{"compound": "OH-terminated m-ZrO₂(-111) (4.5 bridging OH nm⁻²)", "system": "O atom (bonded to C; one of 2 alike) of intact adsorbed tricarbonyl(1,3-cyclohexadiene)ruthenium, surface concentration Γ = 0.75 nm⁻²", "method": "r²SCAN+rVV10", "bond length d(O-C) [angstrom]": 1.14, "height relative to the topmost heavy atom of the surface before adsorption [angstrom]": 5.3}
{"compound": "clean (110) surface of GaAs", "system": "O atom (bonded to C, and to Ga of the surface) of intact adsorbed hexafluoroacetylacetone (enol), surface concentration Γ = 0.74 nm⁻²", "method": "r²SCAN+rVV10", "bond length d(O-C) [angstrom]": 1.31, "O–Ga bond length to the surface [angstrom]": 1.88, "height relative to the topmost heavy atom of the surface before adsorption [angstrom]": 1.3}
{"compound": "pristine (001) facet of C54-type TiSi₂", "system": "O atom (in CH3O; bonded to C, and to Ti of the surface) of reacted SiMe3(OMe) (split into C3H9Si (on Si and Ti) and CH3O (on Ti)), surface concentration Γ = 0.64 nm⁻²", "method": "r²SCAN+rVV10", "remark": "the thin slab distorts; the surface is metastable, as it has a lower form; other products may be lower", "bond length d(O-C) [angstrom]": 1.39, "O–Ti bond length to the surface [angstrom]": 1.81, "height relative to the topmost heavy atom of the surface before adsorption [angstrom]": 1.9}
{"compound": "fluorinated monoclinic HfO₂(001) surface with 7.6 bridging F atoms per nm²", "system": "O atom (in C6H15O3Si; bonded to C and Si, and to Hf of the surface) of reacted Si(OEt)4 (split into C6H15O3Si (on Hf and O) and C2H5O (on Hf)), surface concentration Γ = 0.95 nm⁻²", "method": "r²SCAN+rVV10", "remark": "one of several forms of this termination; the surface is metastable, as it has a lower form; other products may be lower", "bond length d(O-C) [angstrom]": 1.49, "bond length d(O-Si) [angstrom]": 1.68, "O–Hf bond length to the surface [angstrom]": 2.33, "height relative to the topmost heavy atom of the surface before adsorption [angstrom]": 1.0}
{"compound": "unpassivated diamond (100) 2×1 with symmetric dimers", "system": "O atom (in C2H5O; bonded to C, and to C of the surface) of reacted EtOH (split into C2H5O (on C) and H (on C)), surface concentration Γ = 0.99 nm⁻²", "method": "r²SCAN+rVV10", "remark": "other products may be lower", "bond length d(O-C) [angstrom]": 1.43, "O–C bond length to the surface [angstrom]": 1.39, "height relative to the topmost heavy atom of the surface before adsorption [angstrom]": 1.3}